Compound & Method & Remark & Result \\
\hline
SiI2CH3* → CH3* + SiI2* on the Si-terminated C49-TiSi2(021) surface (a < c < b) & harmonic transition-state theory on rev-vdW-DF2 & this method missed its lab check on barriers; an adsorbate has partly split; further bonds break past the saddle & base-10 logarithm of the per-site reverse rate constant in s⁻¹ at 300 °C and unit coverages -3.6 \\
reaction TiI4* + Al* → TiI3* + AlI* on Al-terminated γ-TiAl(110) & harmonic transition-state theory on RPBE//rev-vdW-DF2 & may include the slab's own magnetism; DFT didn't follow the whole path & base-10 logarithm of the per-site reverse rate constant in s⁻¹ at 300 °C and unit coverages -6.1 \\
reaction N2* → 2 N* on Al-terminated θ-CuAl2(001) & harmonic transition-state theory on optB88-vdW//rev-vdW-DF2 & the same calculation in rev-vdW-DF2 missed its lab check on barriers & base-10 logarithm of the per-site reverse rate constant in s⁻¹ at 300 °C and unit coverages -15.9; log10 of the reactive sticking probability at 300 °C -4.4 \\
SiH2F2(ads) → SiHF2(ads) + H(ads) on the Ru(0001) surface & harmonic transition-state theory on r2SCAN+rVV10//rev-vdW-DF2 & the same calculation in rev-vdW-DF2 missed its lab check on barriers; it probably has a faster way to split; no saddle was found on the path; a reactant or product has no intact minimum & base-10 logarithm of the per-site reverse rate constant in s⁻¹ at 300 °C and unit coverages -9.2 \\
reaction Mo((CH3)3CN)(NH2)* → Mo((CH3)3CNH)(NH)* on Mo/N-terminated β-Mo2N(001) & harmonic transition-state theory on optB88-vdW//rev-vdW-DF2 & the same calculation in rev-vdW-DF2 missed its lab check on barriers; a much lower path may exist & log10(k_rev/s⁻¹) at 300 °C -5.1 \\
the reaction AlH(CH3)2Cl* + TiCl3* → Al(CH3)2Cl* + TiHCl3* on Al-terminated Al3Ti(110) & harmonic transition-state theory on r2SCAN+rVV10//rev-vdW-DF2 & the same calculation in rev-vdW-DF2 missed its lab check on barriers; an adsorbate has partly split; further bonds break past the saddle & base-10 logarithm of the per-site reverse rate constant in s⁻¹ at 300 °C and unit coverages 6.5 \\
decomposition of surface-bound SiIN(CH3)2 to surface-bound N(CH3)2 and SiI on silicon-terminated tetragonal MoSi2(112) & harmonic transition-state theory on RPBE//rev-vdW-DF2 & the surface itself rearranges & base-10 logarithm of the per-site reverse rate constant in s⁻¹ at 300 °C and unit coverages 7.9 \\
the reaction TaHCl4* → TaCl4* + H* on Al-terminated Al3Ta(110) & harmonic transition-state theory on RPBE//rev-vdW-DF2 & the program warned about an electronic state & base-10 logarithm of the per-site reverse rate constant in s⁻¹ at 300 °C and unit coverages 8.4 \\
step in which adsorbed MoO2I2 and adsorbed Al react to give adsorbed MoO2I and adsorbed AlI on Mo(110) & harmonic transition-state theory on rev-vdW-DF2 & this method missed its lab check on barriers; a bond is so stretched that an adsorbate may be little more than its pieces & base-10 logarithm of the per-site reverse rate constant in s⁻¹ at 300 °C and unit coverages 7.0 \\
the reaction Rh(CH3C(O)CHC(CH2)O)(C2H4)2* → Rh(C2H4)2* + CH3C(O)CHC(CH2)O* on Rh(211) & harmonic transition-state theory on rev-vdW-DF2 & this method missed its lab check on barriers; a pose with a barely broken bond is lower & base-10 logarithm of the per-site reverse rate constant in s⁻¹ at 300 °C and unit coverages 3.3 \\
elementary step SiCl2I* + * → SiCl2* + I* on TaSi2(10-12) with Si termination & harmonic transition-state theory on optB88-vdW//rev-vdW-DF2 & the same calculation in rev-vdW-DF2 missed its lab check on barriers; the surface itself rearranges & base-10 logarithm of the per-site reverse rate constant in s⁻¹ at 300 °C and unit coverages 8.7 \\
SiCl3CH3* decomposition to CH3* and SiCl3* over the Si-terminated (210) facet of HfSi (lattice parameters ordered b < c < a) & harmonic transition-state theory on RPBE//rev-vdW-DF2 & only an estimate, as no saddle converged & base-10 logarithm of the per-site reverse rate constant in s⁻¹ at 300 °C and unit coverages -1.5; log10 of the reactive sticking probability at 300 °C -19.0 \\